formula & case & functional & remark & result \\
\hline
amorphous phase of Ga$_2$O$_3$ & reaction Ga-O + H2 → Ga-H + H-O of one molecule with one Ga-O bond, mean over 3 typical bonds & rev-vdW-DF2 on r2SCAN+rVV10 geometries & barely checked against measurements; a learned potential made the glass; probably about 0.2 eV too low, to judge by coupled cluster on molecules; the search is unsure in glasses with a metal; reducing the cations instead may be far more favourable; at some sites the attacked bond doesn't fully break; at some sites a higher saddle may lie on the way & TS energy (relative to the isolated molecule and bare glass) 2.22 eV \\
amorphous Si$_{40}$O$_{40}$N$_{18}$C$_{10}$H$_{14}$ cell representing SiOCN with 11 at.% H & reaction Si-N + CH3OH → Si-OCH3 + H-N of one molecule with one Si-N bond, at one 1.72 Å bond picked as typical, with the attacked Si bonded to 2 O and 2 N, and the leaving N to 3 Si at angles of 122° and 127° to the bond & r2SCAN on r2SCAN+rVV10 geometries & barely checked against measurements; the glass is a bond-switching model; other bonds change too; probably about 0.2 eV too low, to judge by coupled cluster on molecules; the attacked bond doesn't fully break & TS energy (relative to the isolated molecule and bare glass) 2.81 eV; ΔE‡ relative to the molecule's lowest minimum beside the bond 2.64 eV \\
amorphous GeSe & reaction Ge-Ge + H2O → Ge-OH + H-Ge of one molecule with one Ge-Ge bond, at one 2.5 Å bond picked as typical, with the attacked Ge bonded to 2 Se and 2 Ge, and the leaving Ge to 2 Se and 2 Ge at angles of 92°, 99° and 144° to the bond & r2SCAN+rVV10 & barely checked against measurements; a learned potential made the glass; probably about 0.2 eV too low, to judge by coupled cluster on molecules & TS energy (relative to the isolated molecule and bare glass) 1.57 eV; ΔE‡ relative to the molecule's lowest minimum beside the bond 2.11 eV \\
amorphous Si$_{44}$O$_{66}$ (SiOₓ, x = 1.5) & reaction Si-O + H2 → Si-H + H-O of one molecule with one Si-O bond, lowest found in a search over such bonds & rev-vdW-DF2 on r2SCAN+rVV10 geometries & barely checked against measurements; the glass is a bond-switching model; probably about 0.2 eV too low, to judge by coupled cluster on molecules & TS energy (relative to the isolated molecule and bare glass) 1.78 eV \\
hydrogenated a-SiC containing 42 atom % H (Si$_{40}$C$_{44}$H$_{60}$ supercell) & reaction Si-CH3 + HBr → Si-Br + CH4 of one molecule with one Si-CH3 bond, at one 1.86 Å bond picked as typical, with the attacked Si bonded to 4 C, and the leaving C to 3 H and 1 Si at angles of 107°, 113° and 114° to the bond & PBE0-D3(BJ) on r2SCAN+rVV10 geometries & barely checked against measurements; the glass is a bond-switching model; probably about 0.2 eV too low, to judge by coupled cluster on molecules; the highest of 2 saddles & TS energy (relative to the isolated molecule and bare glass) 1.66 eV; ΔE‡ relative to the molecule's lowest minimum beside the bond 1.70 eV \\
a-SiO$_2$ (1 OH per 6 Si, Si$_{36}$O$_{75}$H$_6$ supercell) & reaction Si-OH + CH3OH → Si-OCH3 + H2O of one molecule with one Si-OH bond, at one 1.62 Å bond picked for a low product, with the attacked Si bonded to 4 O, and the leaving O to 1 H and 1 Si at an angle of 115° to the bond & r2SCAN+rVV10 & barely checked against measurements; the glass is a bond-switching model; probably about 0.2 eV too low, to judge by coupled cluster on molecules & TS energy (relative to the isolated molecule and bare glass) 0.97 eV; ΔE‡ relative to the molecule's lowest minimum beside the bond 1.72 eV \\
organosilicate glass (SiCOH) in porous form (methyl:Si = 2:3, cell formula Si$_{27}$C$_{18}$O$_{45}$H$_{54}$) & reaction Si-CH3 + H2S → Si-SH + CH4 of one molecule with one Si-CH3 bond, mean over 3 typical bonds & r2SCAN on r2SCAN+rVV10 geometries & barely checked against measurements; the glass is a bond-switching model; probably about 0.2 eV too low, to judge by coupled cluster on molecules & TS energy (relative to the isolated molecule and bare glass) 2.43 eV; ΔE‡ relative to the molecule's lowest minimum beside the bond 2.59 eV \\
a-Si$_3$N$_4$ surface model with 4.3 NH$_2$ sites and 4.3 NH sites per nm² & etch step (*N)SiF3 + HCl(g) → *NH + SiClF3(g) (HCl breaking the last Si-N back bond; once the site has reacted with 2 HF), at the Si that starts bonded to F at 1.57, F at 1.58, F at 1.59 and N at 1.68 Å, whose 1.68 Å bond breaks, 1.16 nm² cell & r2SCAN+rVV10 & this method missed its lab check on barriers; a higher saddle may lie on the way; its edge-sharing tetrahedra may be unusually reactive; one patch of a glass that a learned potential made; one site of one small amorphous model; the reference surface relaxed to a lower form; the surface is metastable, as it has a lower form & transition state energy E$_{TS}$ referenced to the free reactants 2.13 eV; backward barrier from the surface-bound products 2.19 eV \\
amorphous phase of SnO$_2$ & reaction Sn-O + NH3 → Sn-NH2 + H-O of one molecule with one Sn-O bond, mean over 3 typical bonds & r2SCAN on r2SCAN+rVV10 geometries & barely checked against measurements; a learned potential made the glass; probably about 0.2 eV too low, to judge by coupled cluster on molecules; the search is unsure in glasses with a metal; at some sites the attacked bond doesn't fully break; at some sites it includes a lasting rearrangement of the glass & TS energy (relative to the isolated molecule and bare glass) 3.09 eV \\
amorphous phase of Nb$_2$O$_5$ & reaction Nb-O + H2S → Nb-SH + H-O of one molecule with one Nb-O bond, at one 1.83 Å bond picked for a low product, with the attacked Nb bonded to 5 O, and the leaving O to 2 Nb at an angle of 109° to the bond & PBE0-D3(BJ) on r2SCAN+rVV10 geometries & barely checked against measurements; a learned potential made the glass; probably about 0.2 eV too low, to judge by coupled cluster on molecules; the search is unsure in glasses with a metal; the attacked bond doesn't fully break & TS energy (relative to the isolated molecule and bare glass) 0.21 eV; ΔE‡ relative to the molecule's lowest minimum beside the bond 0.48 eV \\
(111) surface of silicon with one H atop every top-layer Si atom & etch step (*Si)3SiBr + Br(g) → (*Si)2SiBr2 + *Si• (Br• breaking the Si-Si back bond), 1.15 nm² cell & HSE06-D3(BJ)//r2SCAN+rVV10 & this method missed its lab check on barriers; a barrierless path may exist; its electronic state is in doubt; semilocal DFT tends to lower or remove radicals' barriers; the etchant has already bound at the start; the saddle may be that of another motion; without the halogen atom's spin-orbit coupling & apparent activation barrier relative to the separated reactants -0.18 eV \\
monoclinic ZrO$_2$($\bar{1}$11) ALD starting surface with 4.5 bridging hydroxyls (OH) per nm² & reaction O-Zr(C5H5)(NMe2)2* + O3 → O-Zr(C5H5)(NMe2)(NMeCH2-OOOH)* (oxidant's insertion; following O-H* + ZrCp(NMe2)3 → O-Zr(C5H5)(NMe2)2* + HNMe2; the grafted Zr is bonded to two O of the surface), 1.33 nm² cell & RPBE//r2SCAN+rVV10 & not checked against measurements; a barrierless path may exist; a lower path may exist; a spin crossing wasn't calculated; one determinant describes ozone poorly; other bonds change too & relative energy of the transition state (zero = separated reactants) 0.56 eV; E$_a$,rev (from an intermediate) 2.17 eV \\
amorphous phase of InGaZnO$_4$ & reaction Ga-O + NH3 → Ga-NH2 + H-O of one molecule with one Ga-O bond, mean over 3 typical bonds & rev-vdW-DF2 on r2SCAN+rVV10 geometries & barely checked against measurements; a learned potential made the glass; probably about 0.2 eV too low, to judge by coupled cluster on molecules; the search is unsure in glasses with a metal; at some sites the attacked bond doesn't fully break; at some sites it includes a lasting rearrangement of the glass & TS energy (relative to the isolated molecule and bare glass) 2.49 eV \\
amorphous carbon-doped silicon oxide (SiCOH) with a methyl/Si molar ratio of unity (represented by Si$_{22}$C$_{22}$O$_{33}$H$_{66}$) & reaction Si-O + H2S → Si-SH + H-O of one molecule with one Si-O bond, at one 1.65 Å bond picked for a low product, with the attacked Si bonded to 3 O and 1 C, and the leaving O to 2 Si at an angle of 128° to the bond & r2SCAN+rVV10 & barely checked against measurements; the glass is a bond-switching model; probably about 0.2 eV too low, to judge by coupled cluster on molecules & TS energy (relative to the isolated molecule and bare glass) 1.69 eV; ΔE‡ relative to the molecule's lowest minimum beside the bond 1.93 eV \\
amorphous phase of As$_2$Se$_3$ & reaction Se-Se + HCl → Se-Cl + H-Se of one molecule with one Se-Se bond, at one 2.33 Å bond picked as typical, with the attacked Se bonded to 1 Se and 1 As, and the leaving Se to 1 Se and 1 As at an angle of 108° to the bond & PBE0-D3(BJ) on r2SCAN+rVV10 geometries & barely checked against measurements; a learned potential made the glass; probably about 0.2 eV too low, to judge by coupled cluster on molecules; the highest of 2 saddles; a higher saddle may lie on the way & TS energy (relative to the isolated molecule and bare glass) 1.10 eV; ΔE‡ relative to the molecule's lowest minimum beside the bond 1.48 eV \\
OSG (SiCOH) with a Si-CH$_2$-Si to Si-O-Si ratio of 1:3 (Si$_{32}$C$_{16}$O$_{48}$H$_{32}$ cell) & reaction Si-O + CH3OH → Si-OCH3 + H-O of one molecule with one Si-O bond, at one 1.62 Å bond picked as typical, with the attacked Si bonded to 4 O, and the leaving O to 2 Si at an angle of 128° to the bond & PBE0-D3(BJ) on r2SCAN+rVV10 geometries & barely checked against measurements; the glass is a bond-switching model; probably about 0.2 eV too low, to judge by coupled cluster on molecules & TS energy (relative to the isolated molecule and bare glass) 1.77 eV; ΔE‡ relative to the molecule's lowest minimum beside the bond 2.28 eV \\